Compound, Space group, Case, Functional, Remark, Result
Y3Rh2Ag, P4/mmm, -1.5% biaxial strain in the (001) plane, DFT-HSE06, without LO-TO splitting, highest-frequency Γ mode without LO–TO splitting 204 1/cm
triclinic Sc₂TeSe₃, "P1, No. 1", (010) plane strained biaxially by -3%, DFT-r2SCAN, -, lowest ω_opt(Γ) (< 0 if imaginary) 52.22 1/cm
Mg3Cu2In, P4/mmm, "+1.5% biaxial strain in the (001) plane, other dimensions held", DFT (LDA), -, DOS near EF (about ±0.2 eV) 0.302 states/eV per atom
tetragonal Cu₂PS₄, "I4̄2m, No. 121", (001) plane strained biaxially by +2.4%, SevenNet-l3i5 (machine-learned potential), without LO-TO splitting, highest-frequency Γ mode without LO–TO splitting 468 1/cm